[DFT (LDA)] HfZrTiSiO8 (P2, No. 3), (100) in-plane biaxial strain of -1% (remark: doubtful): hole conductivity effective mass (directional harmonic mean) = 2.605 m_0
[DFT (LDA)] TaWSe4 (P-3m1), +0.5% biaxial strain in the (0001) plane: density of electronic states g(E) within roughly 0.4 eV on either side of the Fermi level = 0.362 states/eV per atom
[DFT (LDA)] SnSi2 (P6/mmm, No. 191): density of electronic states g(E) within roughly 0.2 eV on either side of the Fermi level = 0.553 states/eV per atom, ⟨vF⟩ = 10.93 10⁵ m/s
[PET-OMAD-S (machine-learned potential)] Cu3CSe (Pmmm): average volume per atom = 13.2 Å^3/atom
[DFT-PBEsol] CsRb3Se6 (Cm, No. 8), (001) in-plane biaxial strain of -4.5%: average volume per atom = 31.8 Å^3/atom
[PBE+D3(BJ)] Hg5Se2Te3 (R3m, No. 160): computed bandgap energy = 0.00 eV
[DFT (LDA)] ZrNBr (zirconium nitride bromide), 2D form, in-plane strain: -1%, biaxial: E_vac − E_CBM = 4.94 eV
[DFT-PBEsol] Ti2CO2 (I-4m2, No. 119), [100] axis strained uniaxially by +2%: lowest optical phonon frequency at Γ (imaginary shown as negative) = 159.8 cm-1
[DFT-PBE] Cs2CdPbBr6 (Fm-3m), +2% biaxial strain in the (001) plane, other dimensions held: electron band mass = 0.27 m_0
[DFT-PBE] Re3P (I-42m, No. 121): density of electronic states g(E) within roughly 0.4 eV on either side of the Fermi level = 0.601 states/eV per atom
[DFT-PBEsol] Ge3Si3N8 (Pm), +2% biaxial strain in the (010) plane, other dimensions held: mean NN distance = 1.784 Å, shortest N–X distance (X in the first shell) = 1.757 Å, maximum distance from N to its first-shell neighbors = 1.902 Å
[DFT-PBE] tetragonal caesium lead iodide, (001) in-plane biaxial strain of +2%: electron band mass = 0.20 m_0